Simulation summary

amorphous Sb3S2
functional: r2SCAN with HSE06's shift
remark: a learned potential made the glass; this method failed a lab check: Tauc gap, between like materials
theoretical Tauc gap energy E_T: 0.645 eV

amorphous La11.5B10.3Si8.8Al7.6O61.8
functional: r2SCAN with HSE06's shift
remark: a learned potential made the glass
real part of the refractive index at 633 nm: 1.744

amorphous Ta20.2Sr14.6O65.2
functional: r2SCAN with HSE06's shift
remark: a learned potential made the glass
theoretical Tauc gap energy E_T: 5.01 eV
real part of the refractive index at 633 nm: 1.926

amorphous Si50B44P6 oxide
functional: r²SCAN
remark: a learned potential made the glass
static relative permittivity ε_r: 3.65

amorphous germanium-antimony-selenium-sulfur (7 at.% Ge, 35 at.% Sb, 8 at.% Se and 50 at.% S)
functional: r2SCAN with HSE06's shift
remark: a learned potential made the glass; this method failed a lab check: Tauc gap, between like materials
theoretical Tauc gap energy E_T: 1.79 eV

amorphous Hf37O40.9N22
functional: r2SCAN with HSE06's shift
remark: a learned potential made the glass
theoretical Tauc gap energy E_T: 3.57 eV
real part of the refractive index at 633 nm: 2.374

amorphous Ti24.3Bi10.9O64.9
functional: r2SCAN+rVV10
remark: a learned potential made the glass
density (d): 5.755 g cm⁻³
Young's modulus of elasticity: 91.1 GPa
mean cationic coordination number ⟨CN⟩: 5.74
avg. bond length: 2.073 Å
formation energy per atom: -2.79 eV/atom

amorphous Si17.7La9.2Zr5.7B2.8O64.7
functional: r2SCAN+rVV10
remark: a learned potential made the glass
density (d): 4.039 g cm⁻³
Young's modulus of elasticity: 73.0 GPa
mean cationic coordination number ⟨CN⟩: 5.11
avg. bond length: 2.040 Å
formation energy per atom: -3.26 eV/atom

amorphous antimony-tellurium-selenium (10 at.% Sb, 21 at.% Te and 69 at.% Se)
functional: r2SCAN+rVV10
remark: a learned potential made the glass
density (d): 4.890 g cm⁻³
Young's modulus of elasticity: 15.9 GPa
avg. bond length: 2.551 Å
formation energy per atom: 0.0381 eV/atom

amorphous Al16Y14.2La6.7Si2.6O60.5
functional: HSE
remark: a learned potential made the glass
theoretical band gap including tail states: 5.17 eV

amorphous Sn20.9Ge10.1In2.7O66.2
functional: r2SCAN+rVV10
remark: a learned potential made the glass
density (d): 5.973 g cm⁻³
Young's modulus of elasticity: 115 GPa
mean cationic coordination number ⟨CN⟩: 5.52
avg. bond length: 2.010 Å
formation energy per atom: -1.72 eV/atom

amorphous Ge5Si2S3
functional: r2SCAN with HSE06's shift
remark: a learned potential made the glass
real part of the refractive index at 1550 nm: 3.703

amorphous Ge48In9Se43
functional: r2SCAN with HSE06's shift
remark: a learned potential made the glass
real part of the refractive index at 1550 nm: 4.126

amorphous Si23.6Y15.7O40.7N20
functional: r²SCAN
remark: a learned potential made the glass
static relative permittivity ε_r: 11.0

amorphous silicon-antimony-tellurium (15 at.% Si, 21 at.% Sb and 64 at.% Te)
functional: r2SCAN+rVV10
remark: a learned potential made the glass
density (d): 5.177 g cm⁻³
Young's modulus of elasticity: 18.8 GPa
average number of nearest neighbors per atom: 2.63
avg. bond length: 2.729 Å
formation energy per atom: 0.00467 eV/atom

amorphous Ge14S50Se36
functional: r2SCAN with HSE06's shift
remark: a learned potential made the glass; this method failed a lab check: Tauc gap, between like materials
theoretical Tauc gap energy E_T: 2.03 eV

amorphous Si21.4B14.3O64.3
functional: r²SCAN
remark: a learned potential made the glass
static relative permittivity ε_r: 3.63

amorphous Si30.3B1.7Zr1.7O66.4
functional: r2SCAN with HSE06's shift
remark: a learned potential made the glass
real part of the refractive index at 633 nm: 1.493

amorphous iron-yttrium-nickel-boron (67 at.% Fe, 19 at.% Y, 6 at.% Ni and 8 at.% B)
functional: r²SCAN
remark: a learned potential made the glass
density (d): 6.545 g cm⁻³
average number of nearest neighbors per atom: 11.8
avg. bond length: 2.724 Å
formation energy per atom: 0.0664 eV/atom

amorphous Al14.8Y9.5Si6.7Ta5.5O63.5
functional: HSE
remark: a learned potential made the glass
theoretical band gap including tail states: 5.19 eV

amorphous As50Se25Te25
functional: r2SCAN+rVV10
remark: a learned potential made the glass
density (d): 4.876 g cm⁻³
Young's modulus of elasticity: 18.0 GPa
average number of nearest neighbors per atom: 2.52
avg. bond length: 2.532 Å
formation energy per atom: 0.0572 eV/atom

amorphous As13Se56Te31
functional: r2SCAN+rVV10
remark: a learned potential made the glass
density (d): 4.833 g cm⁻³
Young's modulus of elasticity: 14.9 GPa
average number of nearest neighbors per atom: 2.20
avg. bond length: 2.528 Å
formation energy per atom: 0.0604 eV/atom

amorphous germanium-tellurium-sulfur (20 at.% Ge, 45 at.% Te and 35 at.% S)
functional: r2SCAN with HSE06's shift
remark: a learned potential made the glass
real part of the refractive index at 1550 nm: 3.290

amorphous Ti28.8Nb3.9O67.3
functional: r²SCAN
remark: a learned potential made the glass
static relative permittivity ε_r: 32.4